First-principles data

According to r²SCAN on HSE06 geometries, a substitutional Cl impurity in diamond (C) (charge +2, spin 1/2, about C3v symmetry, nucleus: C with 4 C at 1.52 to 1.54 Å, 3.67 Å from the atom with the most spin, mean of 3 alike) has a site spin magnetisation (Voronoi-cell integration) of 0.010 electrons.

According to r²SCAN on HSE06 geometries, interstitial H in diamond cubic Si (Fd-3m) (charge 0, spin 1/2, about D3d symmetry, nucleus: Si with 4 Si at 2.36 Å, 6.68 Å from the atom with the most spin, mean of 6 alike) (remark: this charge is never the stable one; probably depends on the cell's size) has a site spin magnetisation (Voronoi-cell integration) of 0.001 electrons.

According to DD-PBE0 on HSE06 geometries, Fe on Ga's site in InGaZnO4 (P2/m) (Ga and Zn ordered in rows, charge +1, spin 2, about Cs symmetry, nucleus: Ga with 5 O at 1.87 to 2.15 Å, 3.32 Å from the atom with the most spin, mean of 2 alike) has a site spin magnetisation (Voronoi-cell integration) of 0.005 electrons.

According to DD-PBE0 on HSE06 geometries, Cu replacing Ti in rutile TiO<sub>2</sub> (P4<sub>2</sub>/mnm, No. 136) (charge -2, spin 1/2, about C2h symmetry, nucleus: Ti with 6 O at 1.85 to 2.12 Å, 3.44 Å from the atom with the most spin, mean of 2 alike) has a site spin magnetisation (Voronoi-cell integration) of 0.010 electrons.

According to DD-PBE0 on HSE06 geometries, As replacing O in monoclinic ZrO<sub>2</sub> (charge +2, spin 1/2, on the O site with 3 Zr at a mean 2.09 Å, about C1 symmetry, nucleus: Zr with 6 O at 2.05 to 2.21 Å and 1 As at 2.58 Å, 2.58 Å from the atom with the most spin) (remark: this charge is never the stable one) has a site spin magnetisation (Voronoi-cell integration) of 0.058 electrons.

According to PBEsol on HSE06 geometries, interstitial N in beta-Si<sub>3</sub>N<sub>4</sub> (P6<sub>3</sub>/m, No. 176) (charge +2, spin 1/2, about Cs symmetry, nucleus: Si with 4 N at 1.67 to 1.74 Å, 1.74 Å from the atom with the most spin) has a site spin magnetisation (Voronoi-cell integration) of 0.002 electrons.

At the DD-PBE0 on HSE06 geometries level, As replacing O in monoclinic HfO<sub>2</sub> (P2<sub>1</sub>/c, No. 14) (charge +2, spin 1/2, on the O site with 3 Hf at a mean 2.08 Å, about C1 symmetry, nucleus: Hf with 6 O at 2.04 to 2.19 Å and 1 As at 2.56 Å, 2.56 Å from the atom with the most spin) (remark: this charge is never the stable one) shows a site spin magnetisation (Voronoi-cell integration) of 0.052 electrons.

According to DD-PBE0 on HSE06 geometries, the H interstitial in zinc-blende Si<sub>0.5</sub>Ge<sub>0.5</sub> (an ordered alloy, charge 0, spin 1/2, about C3v symmetry, nucleus: Ge with 4 Si at 2.38 to 2.41 Å and 1 H at 2.69 Å, 3.86 Å from the atom with the most spin, mean of 3 alike) (remark: this charge is never the stable one; probably depends on the cell's size; sensitive to the k-mesh) has a site spin magnetisation (Voronoi-cell integration) of 0.017 electrons.

At the r²SCAN on HSE06 geometries level, Mg replacing In in bixbyite In<sub>2</sub>O<sub>3</sub> (Ia-3, No. 206) (charge 0, spin 1/2, on the In site with 6 O at a mean 2.19 Å, about C2 symmetry, nucleus: Mg with 6 O at 2.09 to 2.17 Å, part of the defect, 2.09 Å from the atom with the most spin) (remark: a lower, rearranged state exists) shows a site spin magnetisation (Voronoi-cell integration) of -0.007 electrons.

According to PBEsol on HSE06 geometries, a Ge–vacancy defect pair (Ge<sub>Si</sub>–Va<sub>O</sub>) in alpha-quartz SiO<sub>2</sub> (P3<sub>2</sub>21, No. 154) (charge +1, spin 1/2, about C1 symmetry, nucleus: Si with 4 O at 1.61 to 1.62 Å, 3.11 Å from the atom with the most spin) (remark: this charge is never the stable one) has a site spin magnetisation (Voronoi-cell integration) of 0.010 electrons.

At the PBEsol on HSE06 geometries level, a vacancy–H defect pair (Va<sub>Sn</sub>–H<sub>i</sub>) in rutile SnO<sub>2</sub> (P4<sub>2</sub>/mnm, No. 136) (charge -2, spin 1/2, about C1 symmetry, nucleus: Sn with 6 O at 2.06 to 2.08 Å, 3.58 Å from the atom with the most spin) shows a site spin magnetisation (Voronoi-cell integration) of -0.001 electrons.

At the HSE level, an O–F defect pair (O<sub>N</sub>–F<sub>i</sub>) in wurtzite GaN (P6<sub>3</sub>mc, No. 186) (charge +1, spin 1/2, about C1 symmetry, nucleus: Ga with 4 N at 1.95 to 1.96 Å, 2.7 Å from the atom with the most spin) (remark: this charge is never the stable one) shows a site spin magnetisation (Voronoi-cell integration) of -0.001 electrons, a s-orbital spin population in the atom's PAW sphere of -0.002 electrons, an atomic p spin population ρ<sub>p</sub> (PAW sphere) of -0.004 electrons and a d-orbital spin population in the atom's PAW sphere of 0.002 electrons.